Compound; Symmetry; Case; Functional; Result
Al2In4N5P; P3m1, no. 156; -; PBEsol+D3(BJ); calculated ε(lowest unoccupied) − ε(highest occupied) 0.000 eV
Ga2SeS; -; neutral Se-on-Ga antisite (next to 1 Ga, 1 S and 2 Se) in a sheet, 32-atom cell; HISS; "calculated ε(lowest unoccupied) − ε(highest occupied) 1.411 eV; total spin magnetic moment of the cell 1 μ_B; largest local magnetic moment (spin contribution) 0.454 μ_B"
Ag2K2Se4Ti; C222, no. 21; neutral Ti_Ag (site 2 of 2), 36-atom cell; HSE06; "calculated ε(lowest unoccupied) − ε(highest occupied) 1.749 eV; total spin magnetic moment of the cell 1 μ_B; largest local magnetic moment (spin contribution) 0.652 μ_B"
Al3B5P5As3; P3m1; -; r2SCAN; calculated ε(lowest unoccupied) − ε(highest occupied) 0.027 eV
SnSi4; Imma; neutral Si interstitial, 50-atom cell; LDA; calculated ε(lowest unoccupied) − ε(highest occupied) 0.000 eV
Pb6SSe3Te2; P4mm, no. 99; neutral Te_Se (site 1 of 3), 24-atom cell; DD-RSH-CAM+SOC; calculated ε(lowest unoccupied) − ε(highest occupied) 0.105 eV
O7Sb2Sr2; Imma, no. 74; neutral V_Sb (site 1 of 2), 44-atom cell; vdW-DF-C09; calculated ε(lowest unoccupied) − ε(highest occupied) 0.000 eV
AgAuS2; P21/c, no. 14; neutral V_Au, 32-atom cell; r²SCAN+SOC; calculated ε(lowest unoccupied) − ε(highest occupied) 0.000 eV
Tl4SiS4; Cc; Cd substituting for Tl (site 1 of 4), 1 in 16; DD-r²SCANH; "calculated ε(lowest unoccupied) − ε(highest occupied) 1.244 eV; total spin magnetic moment of the cell 1 μ_B; largest local magnetic moment (spin contribution) 0.163 μ_B"
stannite-type Cu2GeSe4Zn; -; Sb_Ge, 1 in 4; HSE06; calculated ε(lowest unoccupied) − ε(highest occupied) 0.000 eV
AuK5O2Pt; P4/mmm, no. 123; neutral H_i, 36-atom cell; PBEsol; calculated ε(lowest unoccupied) − ε(highest occupied) 0.000 eV
C4CoN6; Pnnm, no. 58; Al_Co, 1 in 4; HSE06; "calculated ε(lowest unoccupied) − ε(highest occupied) 1.425 eV; total spin magnetic moment of the cell 2 μ_B; largest local magnetic moment (spin contribution) 0.918 μ_B"
Al2As2InSb; P3m1, no. 156; neutral V_Sb (next to 4 In), 48-atom cell; HSE06; calculated ε(lowest unoccupied) − ε(highest occupied) 0.000 eV
Hf2Zr2TiSe10; P3m1; neutral Zr vacancy (site 1 of 2), 45-atom cell; r²SCAN+D3(BJ); calculated ε(lowest unoccupied) − ε(highest occupied) 0.000 eV
Sr2NiPoO6; C2/m; neutral O vacancy (5-fold site), 30-atom cell; r²SCAN+rVV10+SOC; calculated ε(lowest unoccupied) − ε(highest occupied) 0.145 eV
MoSeTe7W3; P3m1, no. 156; neutral Se_W (site 1 of 3), 36-atom cell; HSE06; calculated ε(lowest unoccupied) − ε(highest occupied) 0.000 eV